Within r²SCAN+rVV10, Ba2MgP2 in Ibam is found to have a bandgap pressure coefficient αP of -49.3 meV/GPa, a calculated change in band gap per unit volumetric strain of 2.22 eV, a calculated direct band gap deformation potential ∂Eg,dir/∂ln V of 2.22 eV and a bulk modulus −V(∂P/∂V) of 45.1 GPa. Within r2SCAN, Mg5HfPt6 in Cmmm is found to have a bulk modulus of 143 GPa. Within r2SCAN, Ga8LaNi4 in I4/mmm is found to have a shortest Ni–Ga bond length of 2.52 Å and a shortest La–Ga bond length of 2.99 Å. W2Mo in P-3m1 was studied in r2SCAN, where its average volume per atom equals 16 Å3/atom. Within r²SCAN shifted to the HSE06 gap + spin-orbit coupling, AgBiSeTe in P6_3mc is found to have a static refractive index n(0) of 4.62, an ε∞ of 21.3, a 589 nm refractive index of 4.12, a birefringence in the long-wavelength limit of 1.026, a birefringence Δn at 589 nm of 0.892 and a photon energy hν at the 1 per micron onset of direct absorption of 0.65 eV. Within r2SCAN, FeMgRh in P4/nmm is found to have a Re εr at 633 nm wavelength of 0.13 and an ε″(633 nm) of 26. CaMg2Pt2 in P4/mbm was studied in r2SCAN, where its reflectance at a wavelength of 450 nm equals 46 %, its reflectance at a wavelength of 550 nm equals 57 %, its reflectance at a wavelength of 633 nm equals 63 % and its reflectance at a wavelength of 650 nm equals 64 %. Ca2Cu2Ga3 in C2/m was studied in r2SCAN, where its average volume per atom equals 19 Å3/atom.